{"compound": "In2O3 (Ia-3) with Ti on 1.56% of the In sites (4.8×10²⁰ cm⁻³)", "system": "periodic array of neutral dopants, site beside 6 O, at the undoped r2SCAN lattice, site symmetry 2, no spin-orbit coupling", "method": "TASK on r2SCAN geometries", "remark": "the same calculation in HSE06 missed its lab check; another form is close in energy, and other methods may prefer it", "Fermi level with the valence band maximum set to zero [eV]": 3.419, "absorption-edge blueshift [eV]": 0.763, "electron conductivity effective mass [m0]": 0.361, "plasma energy E_p without background dielectric screening [eV]": 1.35}
{"compound": "bulk ZnO (P63mc) in which vanadium occupies 2.78% of the zinc positions (impurity density 1.2×10²¹ cm⁻³)", "system": "periodic neutral impurities, r2SCAN lattice of the undoped host, spin-orbit coupling neglected", "method": "HSE06 on r2SCAN geometries", "remark": "this method missed its lab check", "Fermi level with the valence band maximum set to zero [eV]": 3.614, "absorption-edge blueshift [eV]": 1.230, "electron conductivity effective mass [m0]": 0.446, "plasma energy E_p without background dielectric screening [eV]": 1.91}
{"compound": "Ta-doped β-Ga2O3 (C2/m, 4.17% of Ga sites substituted, 1.6×10²¹ cm⁻³)", "system": "ordered array of neutral impurities, 6 nearest-neighbor O, pure host's r2SCAN lattice, local symmetry C_s, spin-orbit coupling neglected", "method": "HSE06 on r2SCAN geometries", "remark": "this method missed its lab check", "Fermi level with the valence band maximum set to zero [eV]": 5.495, "absorption-edge blueshift [eV]": 1.370, "electron conductivity effective mass [m0]": 0.464, "plasma energy E_p without background dielectric screening [eV]": 2.17}
{"compound": "cubic SrTiO3 (Pm-3m) with La/(La+Sr) = 12.5% (2.1×10²¹ cm⁻³)", "system": "periodic neutral impurities, r2SCAN lattice of the undoped host, spin-orbit coupling neglected", "method": "HSE06 on r2SCAN geometries", "remark": "this method missed its lab check; forms that distort the whole host were lower", "Fermi level with the valence band maximum set to zero [eV]": 3.737, "electron conductivity effective mass [m0]": 0.730, "plasma energy E_p without background dielectric screening [eV]": 1.99}
{"compound": "SnO2:I (P42/mnm, 3.12% of the O sublattice, [I] = 1.7×10²¹ cm⁻³)", "system": "dopants neutral and periodically arranged, cell fixed at undoped r2SCAN, Wyckoff site symmetry m, no SOC", "method": "HSE06 on r2SCAN geometries", "remark": "this method missed its lab check; the host is distorted throughout the cell; another form is close in energy, and other methods may prefer it; the Fermi level is uncertain", "Fermi level with the valence band maximum set to zero [eV]": 4.506, "absorption-edge blueshift [eV]": 1.915}
{"compound": "InN (space group P6_3mc) doped with 4.5×10²⁰ cm⁻³ of S replacing 1.39% of the N atoms", "system": "periodic neutral impurities, r2SCAN lattice of the undoped host, spin-orbit coupling neglected", "method": "r²SCAN", "remark": "the same calculation in HSE06 missed its lab check", "Fermi level with the valence band maximum set to zero [eV]": 1.331, "absorption-edge blueshift [eV]": 1.367, "electron conductivity effective mass [m0]": 0.334, "plasma energy E_p without background dielectric screening [eV]": 1.36}
{"compound": "Ge-doped α-Ga2O3 (R-3c) with 3.12% of the Ga sites substituted (1.3×10²¹ cm⁻³)", "system": "periodic neutral impurities, r2SCAN lattice of the undoped host, spin-orbit coupling neglected", "method": "r²SCAN", "remark": "the same calculation in HSE06 missed its lab check", "Fermi level with the valence band maximum set to zero [eV]": 4.683, "electron conductivity effective mass [m0]": 0.439, "plasma energy E_p without background dielectric screening [eV]": 2.02}
{"compound": "Ge-doped α-Ga2O3 (R-3c) with 6.25% of the Ga sites substituted (2.6×10²¹ cm⁻³)", "system": "periodic neutral impurities, r2SCAN lattice of the undoped host, spin-orbit coupling neglected", "method": "TASK on r2SCAN geometries", "remark": "the same calculation in HSE06 missed its lab check", "Fermi level with the valence band maximum set to zero [eV]": 5.966, "electron conductivity effective mass [m0]": 0.542, "plasma energy E_p without background dielectric screening [eV]": 2.57}
{"compound": "InSb (F-43m) at a substitutional Te doping level of 9.0×10²⁰ cm⁻³ (Sb-site dopant fraction x = 6.25%)", "system": "periodically arranged neutral impurities, cell dimensions from r2SCAN+rVV10 for the undoped crystal, no spin-orbit interaction", "method": "HSE06 on r2SCAN geometries", "remark": "this method missed its lab check; the sampled k-points may miss some valleys", "Fermi level with the valence band maximum set to zero [eV]": 1.425, "absorption-edge blueshift [eV]": 1.208, "electron conductivity effective mass [m0]": 0.204, "plasma energy E_p without background dielectric screening [eV]": 2.47}
{"compound": "BP (F-43m) at a substitutional C doping level of 6.7×10²⁰ cm⁻³ (B-site dopant fraction x = 1.56%)", "system": "periodic neutral impurities, r2SCAN lattice of the undoped host, spin-orbit coupling neglected", "method": "HSE06 on r2SCAN geometries", "remark": "this method missed its lab check; the Fermi level is uncertain", "Fermi level with the valence band maximum set to zero [eV]": 2.033}
{"compound": "heavily silicon-doped BP (F-43m, 2.7×10²¹ dopant atoms/cm³ on 6.25% of the boron sites)", "system": "periodic neutral impurities, r2SCAN lattice of the undoped host, spin-orbit coupling neglected", "method": "HSE06 on r2SCAN geometries", "remark": "this method missed its lab check; the Fermi level is uncertain", "Fermi level with the valence band maximum set to zero [eV]": 2.271}
{"compound": "wz-CdS (P6_3mc) with 1.39% Cl substitution on the S sublattice, 2.8×10²⁰ cm⁻³", "system": "periodically arranged neutral impurities, cell dimensions from r2SCAN+rVV10 for the undoped crystal, no spin-orbit interaction", "method": "LAK on r2SCAN geometries", "remark": "the same calculation in HSE06 missed its lab check", "Fermi level with the valence band maximum set to zero [eV]": 2.602, "absorption-edge blueshift [eV]": 0.689, "electron conductivity effective mass [m0]": 0.320, "plasma energy E_p without background dielectric screening [eV]": 1.09}
{"compound": "InN (space group P6_3mc) doped with 8.9×10²⁰ cm⁻³ of O replacing 2.78% of the N atoms", "system": "periodic neutral impurities, r2SCAN lattice of the undoped host, spin-orbit coupling neglected", "method": "r²SCAN", "remark": "the same calculation in HSE06 missed its lab check", "Fermi level with the valence band maximum set to zero [eV]": 1.581, "absorption-edge blueshift [eV]": 1.672, "electron conductivity effective mass [m0]": 0.431, "plasma energy E_p without background dielectric screening [eV]": 1.69}